DFT results

Task: estimate the LAK ΔSCF on r²SCAN geometries result for the metal atom (of those within 4 Å) whose 1s level changes most at interstitial H (charge +1) in amorphous multicomponent oxide with In, Ga and Zn cations in a mole ratio of 1:3:6 (remark: not checked against measurements; a learned potential made the glass; some sites include a lasting rearrangement of the glass).
Answer: scatter (1σ) of the core-level Ga 2p binding-energy shift (over 6 sites where that is Ga) 0.19 eV